Computed values

ErAlGe (Cmcm) by DFT (r2SCAN) -> formation energy -0.72 eV/atom
Ni9CuAl2 (P4/mmm) by DFT (r2SCAN) -> formation energy -0.26 eV/atom
MoTaS4 (#35) by r2SCAN+rVV10 -> formation energy -1.09 eV/atom
Zn2VTi (#123) by DFT (r2SCAN) -> formation energy -0.16 eV/atom
Ca2UPuP4 (P2/m) by DFT (r2SCAN) -> formation energy -1.40 eV/atom
PuCuLa2S5 (#36) by DFT (r2SCAN) -> formation energy -2.04 eV/atom
NbTeS4 (#2) by r2SCAN+rVV10 -> formation energy -0.57 eV/atom
Bi2Sr2Ba2S (#139) by r2SCAN+rVV10 -> formation energy -1.52 eV/atom
PuAgKSeS2 (#11) by r2SCAN+rVV10 -> formation energy -1.35 eV/atom
InBa2GeTe5 (#36) by r2SCAN+rVV10 -> formation energy -1.05 eV/atom
Y3SbSe6 (#36) by r2SCAN+rVV10 -> formation energy -1.65 eV/atom
Zn2Co2La7 (#65) by DFT (r2SCAN) -> formation energy -0.05 eV/atom
La2Rh3GeSi4 (P-4m2) by DFT (r2SCAN) -> formation energy -0.90 eV/atom
MoVTa3Se10 (#160) by r2SCAN+rVV10 -> formation energy -0.87 eV/atom
AgNb2F11 (Ibam) by DFT (r2SCAN) -> formation energy -3.04 eV/atom
Ti2Ni3Pd3 (Pmmm) by DFT (r2SCAN) -> formation energy -0.50 eV/atom